With HISS + transition-state theory with r2SCAN prefactors, we obtain for an O vacancy holding two H in amorphous InGaZnO4 (cooled at 270 K/ps) (mean over sites) (remark: a learned potential made the glass; not checked against measurements) a log10 of the lowest-barrier hop's rate per second (charge 0, from two H on metals to one H on metal and a hydroxyl, at 100 °C) of -6.7, a log10 of the lowest-barrier hop's rate per second (charge 0, from two H on metals to one H on metal and a hydroxyl, at 250 °C) of -1.0 and a log10 of the lowest-barrier hop's rate per second (charge 0, from two H on metals to one H on metal and a hydroxyl, at 400 °C) of 2.2.